polar orthorhombic (Pca21) ZrO2 with La on 6.25% of the cation sites, compensating vacancies on 1.56% of the O sites and uncompensated vacancies on 1.56% of the O sites (stress-free, one quasi-random Zr30La2O62 cell, single domain, axis 1 the long one and 3 along the polarization as counted from fluorite) was studied in DFT-r2SCAN (remark: not checked against measurements; the gap is narrow, which makes responses unsure), where its C11 equals 319 GPa, its C22 equals 348 GPa, its C33 equals 346 GPa, its C23 equals 116 GPa, its C13 equals 97 GPa and its C12 equals 124 GPa.
zirconium-doped HfO2 in the polar Pca2_1 phase, Zr on 50% of cation sites (no applied stress, random alloy modelled by one Hf16Zr16O64 SQS, single-domain, axis convention: 1 the longest axis, 3 parallel to P on the fluorite-referenced branch) was studied in DFT-PBEsol (remark: not checked against measurements), where its C11 equals 381 GPa, its C22 equals 388 GPa, its C33 equals 377 GPa, its C23 equals 129 GPa, its C13 equals 116 GPa and its C12 equals 151 GPa.
Within DFT (LDA), Pca2₁ ZrO2 ((101)-oriented film, ε = +1% (biaxial), monodomain, x1 along the long cell axis, x3 along P referenced to fluorite) (remark: not checked against measurements) is found to have a C11 of 383 GPa, a C22 of 397 GPa, a C33 of 374 GPa, a C23 of 130 GPa, a C13 of 120 GPa and a C12 of 150 GPa.
the polar Pca2₁ phase of ZrO2 with 6.25 cat.% Al and F on 3.12% of anion sites (no applied stress, random alloy modelled by one Zr30Al2O62F2 SQS, single-domain, axis convention: 1 the longest axis, 3 parallel to P on the fluorite-referenced branch) was studied in DFT (LDA) (remark: not checked against measurements), where its C11 equals 356 GPa, its C22 equals 384 GPa, its C33 equals 375 GPa, its C23 equals 134 GPa, its C13 equals 111 GPa and its C12 equals 147 GPa.
Within r2SCAN+rVV10, wurtzite-type Al0.67Sc0.33N with yttrium substituted on 16.7% of the cation sites ((0001) film, 0% biaxial strain, one Al24Sc16Y8N48 SQS, single-domain) (remark: not checked against measurements) is found to have a C11 of 255 GPa, a C12 of 150 GPa, a C13 of 130 GPa, a C33 of 168 GPa and a C44 of 96 GPa.
Within DFT-r2SCAN, wurtzite AlN with La on 16.7% of the cation sites ((0001) film at +1% biaxial strain, one quasi-random Al40La8N48 cell, single domain) (remark: not checked against measurements) is found to have a C11 of 275 GPa, a C12 of 118 GPa, a C13 of 100 GPa, a C33 of 293 GPa and a C44 of 83 GPa.
Within DFT (LDA), wurtzite AlN with Ga on 8.33% of the cation sites (stress-free, one quasi-random Al44Ga4N48 cell, single domain) (remark: not checked against measurements) is found to have a C11 of 393 GPa, a C12 of 143 GPa, a C13 of 111 GPa, a C33 of 378 GPa and a C44 of 113 GPa.
Within DFT-PBEsol, Mg/O co-substituted wurtzite GaN (2.08% of cation sites Mg, 2.08% of anion sites O) (unstressed single-domain crystal, disorder represented by a single Ga47MgN47O quasirandom cell) (remark: not checked against measurements) is found to have a C11 of 338 GPa, a C12 of 127 GPa, a C13 of 93 GPa, a C33 of 372 GPa and a C44 of 89 GPa.
Within DFT-r2SCAN, polar orthorhombic (Pca21) Hf0.5Zr0.5O2 with Mg on 3.12% of the cation sites and compensating vacancies on 1.56% of the O sites ((111) film at 0% biaxial strain, one quasi-random Zr16Hf15MgO63 cell, single domain, axis 1 the long one and 3 along the polarization as counted from fluorite) (remark: not checked against measurements) is found to have a C11 of 348 GPa, a C22 of 388 GPa, a C33 of 390 GPa, a C23 of 126 GPa, a C13 of 102 GPa and a C12 of 131 GPa.
Within r2SCAN+rVV10, Mg and Hf co-doped wurtzite Al0.75Sc0.25N (8.33% and 8.33% of cation sites, respectively) (unstressed single-domain crystal, disorder represented by a single Al28Sc12Hf4Mg4N48 quasirandom cell) (remark: not checked against measurements) is found to have a C11 of 296 GPa, a C12 of 147 GPa, a C13 of 134 GPa, a C33 of 190 GPa and a C44 of 100 GPa.
Within DFT-PBEsol, polar orthorhombic (Pca21) ZrO2 with Mg on 3.12% of the cation sites and Mo on 3.12% of the cation sites (no applied stress, random alloy modelled by one Zr30MgMoO64 SQS, single-domain, axis convention: 1 the longest axis, 3 parallel to P on the fluorite-referenced branch) (remark: not checked against measurements) is found to have a C11 of 329 GPa, a C22 of 358 GPa, a C33 of 351 GPa, a C23 of 117 GPa, a C13 of 97 GPa and a C12 of 127 GPa.
Within DFT-r2SCAN, wurtzite-type GaN (ε_biax = -1%, (0001) film, single ferroelectric domain) (remark: not checked against measurements) is found to have a C11 of 379 GPa, a C12 of 148 GPa, a C13 of 99 GPa, a C33 of 421 GPa and a C44 of 96 GPa.
Within DFT-r2SCAN, polar orthorhombic Hf0.5Zr0.5O2 (space group 29) with cation-site Sm at 6.25% and compensating O vacancies on 1.56% of the O sublattice (no applied stress, random alloy modelled by one Hf15Zr15Sm2O63 SQS, single-domain, axis convention: 1 the longest axis, 3 parallel to P on the fluorite-referenced branch) (remark: not checked against measurements) is found to have a C11 of 346 GPa, a C22 of 376 GPa, a C33 of 373 GPa, a C23 of 123 GPa, a C13 of 106 GPa and a C12 of 135 GPa.
Within DFT-HSE06, wurtzite-type GaN with dysprosium substituted on 16.7% of the cation sites (unstressed single-domain crystal, disorder represented by a single Ga40Dy8N48 quasirandom cell) (remark: not checked against measurements) is found to have a C11 of 292 GPa, a C12 of 130 GPa, a C13 of 111 GPa, a C33 of 287 GPa and a C44 of 80 GPa.
Within DFT (LDA), polar orthorhombic (Pca21) ZrO2 with Mg on 3.12% of the cation sites and compensating vacancies on 1.56% of the O sites ((111) film at +1% biaxial strain, one quasi-random Zr31MgO63 cell, single domain, axis 1 the long one and 3 along the polarization as counted from fluorite) (remark: not checked against measurements) is found to have a C11 of 349 GPa, a C22 of 376 GPa, a C33 of 373 GPa, a C23 of 127 GPa, a C13 of 112 GPa and a C12 of 140 GPa.
the polar o-phase of Hf0.5Zr0.5O2 (space group Pca2_1) doped with W at 6.25% of cation sites and charge-balanced by vacancies on 3.12% of cation sites (no applied stress, random alloy modelled by one Zr15Hf14W2O64 SQS, single-domain, axis convention: 1 the longest axis, 3 parallel to P on the fluorite-referenced branch) was studied in DFT-HSE06 (remark: not checked against measurements), where its C11 equals 264 GPa, its C22 equals 348 GPa, its C33 equals 346 GPa, its C23 equals 104 GPa, its C13 equals 64 GPa and its C12 equals 91 GPa.
Within DFT-PBEsol, wurtzite-type AlN with yttrium substituted on 8.33% of the cation sites ((0001) film, -3% biaxial strain, one Al44Y4N48 SQS, single-domain) (remark: not checked against measurements) is found to have a C11 of 371 GPa, a C12 of 170 GPa, a C13 of 124 GPa, a C33 of 372 GPa and a C44 of 82 GPa.
Within r2SCAN+rVV10, polar orthorhombic (Pca21) HfO2 with Al on 6.25% of the cation sites and V on 6.25% of the cation sites (no applied stress, random alloy modelled by one Hf28Al2V2O64 SQS, single-domain, axis convention: 1 the longest axis, 3 parallel to P on the fluorite-referenced branch) (remark: not checked against measurements) is found to have a C11 of 263 GPa, a C22 of 385 GPa, a C33 of 377 GPa, a C23 of 130 GPa, a C13 of 67 GPa and a C12 of 113 GPa.
Within DFT-HSE06, wurtzite-type AlN with dysprosium substituted on 8.33% of the cation sites (unstressed single-domain crystal, disorder represented by a single Al44Dy4N48 quasirandom cell) (remark: not checked against measurements) is found to have a C11 of 357 GPa, a C12 of 140 GPa, a C13 of 117 GPa, a C33 of 328 GPa and a C44 of 109 GPa.
Within DFT-r2SCAN, wurtzite BeO with Mg on 8.33% of the cation sites (stress-free, one quasi-random Be44Mg4O48 cell, single domain) (remark: not checked against measurements) is found to have a C11 of 409 GPa, a C12 of 129 GPa, a C13 of 104 GPa, a C33 of 415 GPa and a C44 of 133 GPa.
polar orthorhombic Hf0.5Zr0.5O2 (space group 29) with cation-site Al at 12.5% and compensating O vacancies on 3.12% of the O sublattice (ε_biax = 0%, (001) film, one Hf14Zr14Al4O62 SQS, monodomain, axes: 1 long, 3 along P (P = 0 in fluorite)) was studied in r2SCAN+rVV10 (remark: not checked against measurements; a more distorted form of the stress-free polar phase is lower; linear only in small strains), where its C11 equals 311 GPa, its C22 equals 362 GPa, its C33 equals 342 GPa, its C23 equals 106 GPa, its C13 equals 95 GPa and its C12 equals 125 GPa.
Within DFT-HSE06, polar orthorhombic (space group No. 29) Hf0.5Zr0.5O2 co-substituted with La (6.25% of cation sites) and Ce (3.12% of cation sites) plus compensating O-site vacancies (1.56% of O sites) (no applied stress, random alloy modelled by one Zr15Hf14La2CeO63 SQS, single-domain, axis convention: 1 the longest axis, 3 parallel to P on the fluorite-referenced branch) (remark: not checked against measurements) is found to have a C11 of 320 GPa, a C22 of 376 GPa, a C33 of 380 GPa, a C23 of 128 GPa, a C13 of 100 GPa and a C12 of 125 GPa.
polar orthorhombic ZrO2 (space group 29) with cation-site Cd at 6.25% and compensating O vacancies on 3.12% of the O sublattice (no applied stress, random alloy modelled by one Zr30Cd2O62 SQS, single-domain, axis convention: 1 the longest axis, 3 parallel to P on the fluorite-referenced branch) was studied in r2SCAN+rVV10 (remark: not checked against measurements), where its C11 equals 345 GPa, its C22 equals 351 GPa, its C33 equals 357 GPa, its C23 equals 124 GPa, its C13 equals 115 GPa and its C12 equals 141 GPa.
wurtzite Al0.67Sc0.33N with 2.08% of the anions replaced by As (unstressed single-domain crystal, disorder represented by a single Al32Sc16N47As quasirandom cell) was studied in DFT-HSE06 (remark: not checked against measurements), where its C11 equals 307 GPa, its C12 equals 148 GPa, its C13 equals 127 GPa, its C33 equals 216 GPa and its C44 equals 101 GPa.
Within DFT-PBEsol, polar orthorhombic (Pca21) HfO2 with Ce on 6.25% of the cation sites ((111) film at +3% biaxial strain, one quasi-random Hf30Ce2O64 cell, single domain, axis 1 the long one and 3 along the polarization as counted from fluorite) (remark: not checked against measurements) is found to have a C11 of 223 GPa, a C22 of 349 GPa, a C33 of 349 GPa, a C23 of 100 GPa, a C13 of 52 GPa and a C12 of 73 GPa.
wurtzite Al0.67Sc0.33N with Zn on 4.17% of the cation sites and Si on 4.17% of the cation sites (stress-free, one quasi-random Al28Sc16Si2Zn2N48 cell, single domain) was studied in DFT-PBEsol (remark: not checked against measurements), where its C11 equals 290 GPa, its C12 equals 145 GPa, its C13 equals 132 GPa, its C33 equals 186 GPa and its C44 equals 91 GPa.
polar orthorhombic ZrO2 (space group 29) with cation-site Ba at 3.12% and compensating O vacancies on 1.56% of the O sublattice (ε_biax = 0%, (111) film, one Zr31BaO63 SQS, monodomain, axes: 1 long, 3 along P (P = 0 in fluorite)) was studied in DFT-PBEsol (remark: not checked against measurements), where its C11 equals 346 GPa, its C22 equals 340 GPa, its C33 equals 341 GPa, its C23 equals 114 GPa, its C13 equals 106 GPa and its C12 equals 133 GPa.
wurtzite-type AlN with gallium substituted on 50% of the cation sites (unstressed single-domain crystal, disorder represented by a single Al24Ga24N48 quasirandom cell) was studied in r2SCAN+rVV10 (remark: not checked against measurements), where its C11 equals 385 GPa, its C12 equals 139 GPa, its C13 equals 102 GPa, its C33 equals 404 GPa and its C44 equals 107 GPa.
Within r2SCAN+rVV10, polar orthorhombic (Pca21) ZrO2 with Ce on 6.25% of the cation sites ((001) film at 0% biaxial strain, one quasi-random Zr30Ce2O64 cell, single domain, axis 1 the long one and 3 along the polarization as counted from fluorite) (remark: not checked against measurements) is found to have a C11 of 363 GPa, a C22 of 381 GPa, a C33 of 369 GPa, a C23 of 128 GPa, a C13 of 112 GPa and a C12 of 145 GPa.
Within DFT-PBEsol, wurtzite-type Al0.75Sc0.25N with indium substituted on 12.5% of the cation sites (unstressed single-domain crystal, disorder represented by a single Al30Sc12In6N48 quasirandom cell) (remark: not checked against measurements) is found to have a C11 of 289 GPa, a C12 of 138 GPa, a C13 of 122 GPa, a C33 of 227 GPa and a C44 of 86 GPa.
Within DFT-HSE06, Zn and Ge co-doped wurtzite AlN (8.33% and 8.33% of cation sites, respectively) (unstressed single-domain crystal, disorder represented by a single Al40Zn4Ge4N48 quasirandom cell) (remark: not checked against measurements) is found to have a C11 of 389 GPa, a C12 of 137 GPa, a C13 of 106 GPa, a C33 of 373 GPa and a C44 of 114 GPa.
polar orthorhombic (Pca21) HfO2 with Ca on 3.12% of the cation sites and Nb on 6.25% of the cation sites (stress-free, one quasi-random Hf29Nb2CaO64 cell, single domain, axis 1 the long one and 3 along the polarization as counted from fluorite) was studied in DFT-PBEsol (remark: not checked against measurements), where its C11 equals 376 GPa, its C22 equals 387 GPa, its C33 equals 377 GPa, its C23 equals 128 GPa, its C13 equals 114 GPa and its C12 equals 147 GPa.